Computed values

formula	space group	system	functional	remark	work function [eV]
(100)-oriented MnMg3O4 surface	I4/mmm	6.4 Å film	GGA-PBEsol	not the ground state	2.24